Ca4S3 [R-3m, #166], (01-15) slab / r²SCAN+rVV10 / specific surface energy 0.68 J m-2